{"compound": "orthorhombic Ag2F5Zn", "space_group": "Cmcm, #63", "method": "HISS", "D(E) averaged from about 0.4 eV below to about 0.4 eV above EF [states/eV per atom]": 0.330}
{"compound": "triclinic AsS4Sc", "space_group": "P-1, #2", "method": "r2SCAN+D3(BJ)", "remark": "doubtful", "directionally averaged hole effective mass (harmonic mean) [m₀]": 1.590}
{"compound": "TaB", "space_group": "Cmcm", "system": "Nb substituting for Ta, 12.5% Nb", "method": "r2SCAN+D3(BJ)", "D(E) averaged from about 0.4 eV below to about 0.4 eV above EF [states/eV per atom]": 0.199}
{"compound": "Ag2ZnGeSe4", "space_group": "I-4", "system": "As substituting for Se, 1 in 16", "method": "r2SCANh", "theoretical maximum gap around the Fermi energy [eV]": 0.742, "theoretical HOMO-LUMO energy gap ΔEHL [eV]": 0.742, "total magnetization of the cell [μ_B]": 1, "largest on-site spin moment [μ_B]": 0.313}
{"compound": "monoclinic InS3Si", "space_group": "C2/m, #12", "method": "rev-vdW-DF2", "V/N [Å3/atom]": 22.0}
{"compound": "rhombohedral silver chloride", "space_group": "R3m, #160", "system": "(11-20) surface, 6.3 Å film", "method": "PBEsol", "remark": "doubtful: the cells may differ in a second way, such as a distortion that only some of them made, so their differences needn't come from the stated change", "surface energy per unit area [J/m^2]": 0.06}
{"compound": "Ca5GaGe2", "space_group": "I4/mcm", "system": "Si substituting for Ge, 1 in 8", "method": "optPBE-vdW", "D(E) averaged from about 0.4 eV below to about 0.4 eV above EF [states/eV per atom]": 0.655}
{"compound": "Ba3Si2As4", "space_group": "C2/c", "system": "(001) surface, 6.5 Å film", "method": "r²SCAN", "theoretical Eg [eV]": 1.09}
{"compound": "Sr2PbO4-type cadmium stannate", "method": "HSE12", "theoretical maximum gap around the Fermi energy [eV]": 2.534, "theoretical HOMO-LUMO energy gap ΔEHL [eV]": 2.534}
{"compound": "chalcopyrite cadmium germanium arsenide", "space_group": "I-42d, #122", "system": "Sr at the Cd position (SrCd), 1 in 8", "method": "HSE06", "remark": "doubtful: it includes the strain energy of another functional's geometry", "substitutional energy [eV]": -0.47}
{"compound": "hexagonal Co7Rh3", "space_group": "P-6m2, #187", "method": "HSE06", "D(E) averaged from about 0.4 eV below to about 0.4 eV above EF [states/eV per atom]": 0.388, "DOS spin polarization near EF [%]": -28.60, "largest on-site spin moment [μ_B]": 2.174}
{"compound": "tetragonal CCo4Fe2Ge2", "space_group": "I4/mmm, #139", "method": "PBEsol+DMFT", "largest screened d-shell local moment in the paramagnetic phase [μ_B]": 0.606, "largest instantaneous d-electron local moment [μ_B]": 1.835, "m*/m_band": 1.665}